Crystal; Space group; System; Functional; Remark; Result
α-aluminium oxide; -; yttrium dopant on an aluminum site next to a carbon dopant on an oxygen site, charge 0, spin 1, about C1 symmetry, nucleus: Al with 5 O at 1.85 to 2.03 Å and 1 C at 1.93 Å, 1.93 Å from the atom with the most spin; HSE; the isotropic part lacks core polarization; "²⁷Al principal hyperfine constant Aii (smallest in magnitude) -22.3 MHz; intermediate-magnitude principal value of the ²⁷Al hyperfine tensor -26.3 MHz; principal ²⁷Al hyperfine coupling of largest magnitude -27.3 MHz"
bare Ir(111) surface; -; etch step CH3Cl(g) → CH3 (on 1 Ir) + Cl (on 3 Ir) (CH3Cl breaking its C-Cl bond), simulation cell with a 1.02 nm² cross-section parallel to the surface; r2SCAN+rVV10; -; "zero-point vibrational energy correction to the barrier from the adsorbed state -0.11 eV; ZPVE correction to the saddle-point energy relative to isolated reactants -0.07 eV; ZPE contribution to the adsorption energy of the unreacted adsorbed state 0.03 eV; ΔZPE of reaction (separated reactants → product) -0.03 eV"
m-hafnium dioxide; -; titanium dopant on a hafnium site next to a tin dopant on a hafnium site, charge +1, spin 1/2, about C1 symmetry, nucleus: Hf with 7 O at 2.03 to 2.23 Å, 2.23 Å from the atom with the most spin; HSE; "hardly checked against measurements for such a metal; the isotropic part lacks core polarization"; "isotropic hyperfine coupling constant of ¹⁷⁷Hf -13.8 MHz; ¹⁷⁷Hf anisotropic hyperfine parameter b (A∥ = a + 2b) -0.67 MHz"
substitutional gallium (Ga_Al) near the interface in an amorphous Al2O3-on-InGaZn4O7 stack, both layers amorphous; -; 5-coordinated site (all O) in amorphous Al2O3, 1.8 Å away from interface 2; HSE; one site in one model; "net spin moment, q = +2 0.00 Bohr magnetons; shortest bond length of the Ga atom, to O, charge state +2 1.826 angstrom; IAO charge on the gallium atom (q = +2) 1.10 e"
cubic BN (boron nitride); F-43m; carbon dopant on a boron site next to a carbon dopant on a boron site, charge +1, spin 1/2, about Cs symmetry, nucleus: N with 1 C at 1.45 Å and 3 B at 1.57 to 1.60 Å, 1.45 Å from the atom with the most spin; HSE; -; "isotropic ¹⁴N hfcc -5.91 MHz; ¹⁴N anisotropic hyperfine constant b (A∥ = a + 2b) 1.30 MHz; CQ(¹⁴N) 2.41 MHz; η_EFG 0.10; atomic spin population (Voronoi partitioning) 0.009 electrons; integrated s spin density inside the atomic PAW sphere -0.002 electrons"
F adsorbed on clean HfN(100), coverage 19.6 nm⁻²; -; reaction F(g) → F(surface), simulation cell with a 0.81 nm² cross-section parallel to the surface; r2SCAN+rVV10; "not checked against measurements; a rebuilt layer, which a real surface needn't reach; the slab may be too thin"; mean energy of reaction for building up this coverage from zero -5.72 eV
Ge DB backed by three Ge atoms near the Ge(001)/GeO2 interface; -; 1.5 Å into the Ge from interface 2, total charge 0, reaction: Ge• + H2O → Ge-OH + H; RPBE; "one path at one site in one model; more than one step, with one saddle converged; no saddle lies above both ends; not checked against measurements"; ETS relative to neutral DB + H2O(g) 2.29 eV
zinc-blende carborundum; -; hydrogen in an interstitial position next to hydrogen in an interstitial position, 3C polytype, charge 0, Cs symmetry, local vibrational mode: the 4th highest of 5, a bend or wag of H across its bond to Si; r²SCAN; -; "mode localization (kinetic energy fraction) on the defect's H atom closest to Si 0.94; angle of the vibration direction to a ⟨110⟩ axis for the defect's hydrogen atom nearest to silicon 5 degrees"